First-principles data

When a Si atom (in SiH3; bonded to 3 H, and to O of the surface) of the adsorbed product of the step O-H* + SiH3(NiPr2) → O-SiH3* + HNiPr2 on hydroxylated α-Al2O3(0001) substrate with 5.1 × 10¹⁴ terminal and 5.1 × 10¹⁴ bridging OH groups per cm² (areal coverage of 0.73 per square nanometer) is calculated with HSE06 ΔSCF on r2SCAN+rVV10 geometries (remark: not checked against measurements; the product may have lower forms), the Si 2p3/2 photoelectron binding-energy shift ΔE_b, taking Si bonded to 3 H and N in gaseous SiH3(NiPr2) as zero is 0.15 eV.